[r²SCAN] Zr6O2N [Pnnm], (011) surface: surface formation energy = 1.7 J m⁻²
[r2SCAN+rVV10] carbon bisulfide [Cmce, No. 64]: formation energy per atom = 0.3 eV per atom
[G0W0@r2SCAN (with r2SCAN's spin-orbit coupling added)] Sr2O(CN2) [R-3m]: theoretical smallest direct gap from G0W0 with spin-orbit coupling = 6.19 eV, theoretical energy of the minimum direct gap above E_g in G₀W₀ with SO coupling = 0.33 eV
[RPBE] C14 Laves phase DyRe₂, (0001) surface: carbon adsorption energy calculated with the RPBE functional = 1.30 eV
[r²SCAN] MnNi₉Ga₂ [P4/mmm, No. 123]: modulus of rigidity (G) = 91 GPa, modulus of elasticity = 237 GPa
[r2SCAN+rVV10] Y3SiN2 [P63/mmc], (10-11) surface: surface formation energy = 1.5 J m⁻²
[r2SCAN+U] Bi2NiO6 [P42/mnm]: mass per unit volume = 8.38 g/cc, energy relative to the most stable decomposition products = 13 meV per atom
[r²SCAN] Sr₃Au₄Al₄ [Immm, No. 71], (110) surface: surface formation energy = 0.8 J m⁻²
[r2SCAN+rVV10] CeAg₃Te₃ [R3̄, No. 148] (remark: the magnetic order is undecided): site magnetic moment (max.) = 1.06 μB, saturation magnetization = 0.00 T
[r²SCAN] La3AsS6 [Cmc21]: mass per unit volume = 4.12 g/cc, energy relative to the most stable decomposition products = 54 meV per atom, E_coh = 5.13 eV per atom
[r²SCAN] CaSiAsP [I212121]: net spin moment = 0.0 Bohr magnetons per atom
[r²SCAN] ZrTa5C6 [C2/m], (131) surface: surface formation energy = 1.7 J m⁻²
[r2SCAN+rVV10] MgHg₂ZnTe₄ [I4̄2m, No. 121]: formation energy per atom = -0.5 eV per atom
[r2SCAN+rVV10] ZnSbO₂Cl [P2₁/m, No. 11]: theoretical electronic band gap = 3.1 eV
[r²SCAN] MnCo₅Ga₄ [R3̄m, No. 166], (112̄0) surface, slab: large: E_ad of C using r²SCAN = 1.979 eV, adsorption energy of CH₃ calculated with the r²SCAN functional = 0.28 eV, E_ads(C) − E_ads(CH₃) (r²SCAN) = 1.70 eV
[HSE06+D3] Zn₄TeSe₃ [P4̄3m, No. 215]: net spin moment = 0.0 Bohr magnetons per atom